Q: What does r²SCAN give for interstitial F in amorphous InGaZnO4 of low density (4.75 g/cm³) (charge -1, as a fluoride ion, with F bonded to Zn at 1.93 Å, In at 2.25 Å) (remark: a learned potential made the glass)?
A: The highest harmonic vibrational frequency of the defect atoms (host fixed) is 410 cm^-1 and the Bader charge on that F atom is -0.77 e.